rev-vdW-DF2 predicts that the reaction HCl* → Cl* + H* on Al/Ni-terminated NiAl(110) precovered with 8.5 Cl per nm² (0.94 nm² cell) (remark: the barrier may be too high, as the path starts above the reactants' lowest state) has a breaking Cl-H bond distance at the TS of 1.49 angstrom, a TS imaginary mode frequency with a frozen slab (absolute value) of 568 1/cm, a Bader charge on the adsorbate in the transition state (net) of -0.30 e and a ΔZPE‡ (forward) of -0.07 eV.
PBEsol on r2SCAN+rVV10 geometries gives a wurtzite-phase Al0.67Sc0.33N(0001) layer between two tungsten (110) contacts held at the same potential (6 cation monolayers, alloy ordered with zigzag chains of the minor cation, misfit taken up by straining the bcc W, atomically abrupt interfaces, no domain walls) (remark: not checked against measurements; the film is so thin that its interfaces distort its middle) an out-of-plane electric field E_film (negative if opposed to the polarization P) of 4.5 MV/cm.
transition-state theory on optB88-vdW//r2SCAN+rVV10 gives the reaction HfCl4 → HfCl3* + Cl* on clean W(110) (at a gas pressure of 10 Pa, in a 1.13 nm² simulation cell) (remark: r2SCAN+rVV10 missed its lab check on sticking probabilities) a k_B T² d ln k/dT for the reaction from the adsorbed state at 250 °C of 0.26 eV, a log10 of the rate constant from the adsorbed state in s⁻¹ at 250 °C of 9.7 and a log10 of the forward rate per site in s⁻¹ at 250 °C, ignoring the reverse reaction of 4.1.
ωB97M-V//ωB97X-D3(BJ) predicts that the gas-phase dissociation ZnH(SiMe3)⁺ → Zn(SiMe3) + H⁺ (remark: not checked against measurements) has a fragmentation energy at 0 K of 8.69 eV.
r2SCAN+SOC + Boltzmann transport with a constant mean free path predicts that Ti2Rh6B in No. 225 (r2SCAN lattice parameters and atomic positions) (remark: the same calculation in r2SCAN missed its lab check) has a Hall carrier density at 295 K from the absolute value of the average Hall coefficient of 45.8 ×10²² cm⁻³ and a Hall mobility μ_H at 295 K per nanometer of mean free path of 0.124 cm² V⁻¹ s⁻¹.
r2SCAN+rVV10 predicts that (0001)-oriented wurtzite-type AlN between Hf(0001) electrodes at zero bias (8 cation planes thick, hcp Hf strained to fit the film, single domain) (remark: not checked against measurements; an interface reacted) has a polarization along the film normal for the mid-film geometry at zero electric field, with respect to the layered hexagonal structure of 136.4 μC/cm2, an electric flux density at the center of the film of 137.4 μC/cm2 and a mid-film ε_⊥ (vs. bulk clamped to the film's in-plane lattice) of 0.1 %.
B2GP-PLYP-D3(BJ)//ωB97X-D3(BJ) predicts that the gas-phase dissociative ionization e⁻ + SnCl2(OMe2) → SnCl2⁺ + Me2O + 2 e⁻ (remark: not checked against measurements) has a thermodynamic energy threshold E_thr at 0 K of 10.75 eV.
non-spin-polarized r2SCAN+rVV10//rev-vdW-DF2 in VASP gives H2O2(ads) → 2 OH(ads) on Cu(111) (remark: the same calculation in rev-vdW-DF2 missed its lab check; these minima needn't be the lowest) a forward reaction barrier relative to the local minimum directly before the TS of 0.010 eV and an E_TS − E(local minimum just after the TS) of 3.772 eV.